Computed values

Task: estimate the r2SCAN result for monoclinic Cu2F8Ti in C2/m, monoclinic (remark: without LO-TO splitting).
Answer: top zone-centre optical mode 633 cm^-1

Q: What does r²SCAN and r²SCAN+rVV10 give for trigonal S4Se2W3 in P3m1, trigonal (remark: signs depend on the cell's orientation)?
A: The electro-optic tensor element r33 is 0.65 pm/V, the electro-optic tensor element r51 is -0.20 pm/V, the electro-optic tensor element r22 is 0.10 pm/V and the electro-optic tensor element r13 is -0.07 pm/V.

Task: estimate the r²SCAN + SOC result for mobile holes (h⁺) in orthorhombic Ba3Se7Th in Imm2, orthorhombic (remark: The undoped crystal's own electrons and holes change the coefficient by 10 μV/K or more up to 10¹⁹ per cm³ at 900 K, and the second set's often at heavier doping and lower temperature too. Those values hang on the gap, and on giving electrons and holes the same relaxation time. r2SCAN usually makes a gap too narrow. HSE06 gives these bands a gap of 1.72 eV).
Answer: thermopower at 900 K for a doping level of 1e+18 cm⁻³ 153 μV K⁻¹, thermopower at 900 K for a doping level of 1e+19 cm⁻³ 549 μV K⁻¹, thermopower at 900 K for a doping level of 1e+20 cm⁻³ 362 μV K⁻¹ and thermopower at 900 K for a doping level of 1e+21 cm⁻³ 169 μV K⁻¹

Task: estimate the r2SCAN result for trigonal O6PbSb2 in P-31m, trigonal (absolute temperature 300 K).
Answer: median group velocity of heat-carrying phonons along the direction of highest thermal conductivity 1.8 km s⁻¹ and median lifetime of phonons carrying heat along the best-conducting direction 3.7 ps

Q: What does HSE06 + SOC give for electrons in Bi2Ti2O7 in Fd-3m?
A: The thermopower at room temperature for a doping level of 1e+18 cm⁻³ is -621 μV K⁻¹, the thermopower at room temperature for a doping level of 1e+19 cm⁻³ is -424 μV K⁻¹, the thermopower at room temperature for a doping level of 1e+20 cm⁻³ is -236 μV K⁻¹ and the thermopower at room temperature for a doping level of 1e+21 cm⁻³ is -97 μV K⁻¹.

Task: estimate the r²SCAN+rVV10 result for monoclinic As2BaGa2 in P2_1/c, monoclinic.
Answer: ΔH_f -0.81 eV/atom

Q: What does r2SCAN give for YBiO4 in C2/c (at 600 K)?
A: The heat-carrier mean free path (median) is 7.8 nm, the v_median of heat-carrying phonons is 2.6 km s⁻¹ and the median τ of heat-carrying phonons is 2.9 ps.

Q: What does r²SCAN and r²SCAN+rVV10 give for rhombohedral AsInTeZn in R3m, rhombohedral?
A: The highest longitudinal-optic (LO) polar mode frequency is 243 cm^-1.

Task: estimate the r²SCAN+rVV10 result for Pt2SnS6 in C2/m (at 600 K).
Answer: frequency at 50% cumulative lattice thermal conductivity for 100 nm grains 84 cm^-1 and frequency at 90% cumulative lattice thermal conductivity for 100 nm grains 138 cm^-1

Q: What does HSE06 + SOC give for trigonal ordered W0.25Mo0.75Te0.5Se1.5 in P3m1, trigonal?
A: The undoped Seebeck coefficient at 600 K in the density-of-states scattering model is -391 μV K⁻¹ and the undoped Seebeck coefficient at 900 K in the density-of-states scattering model is -250 μV K⁻¹.

Q: What does r²SCAN + SOC give for electron carriers in monoclinic Ba2Nb2O7 in C2/m, monoclinic?
A: The thermopower at 900 K for a doping level of 1e+18 cm⁻³ is -742 μV K⁻¹, the thermopower at 900 K for a doping level of 1e+19 cm⁻³ is -544 μV K⁻¹, the thermopower at 900 K for a doping level of 1e+20 cm⁻³ is -348 μV K⁻¹ and the thermopower at 900 K for a doping level of 1e+21 cm⁻³ is -168 μV K⁻¹.

Task: estimate the HSE06 + SOC result for holes in Ag2HgSnTe2S2 in C2.
Answer: thermopower at 600 K for a doping level of 1e+18 cm⁻³ 565 μV K⁻¹, thermopower at 600 K for a doping level of 1e+19 cm⁻³ 383 μV K⁻¹, thermopower at 600 K for a doping level of 1e+20 cm⁻³ 220 μV K⁻¹ and thermopower at 600 K for a doping level of 1e+21 cm⁻³ 105 μV K⁻¹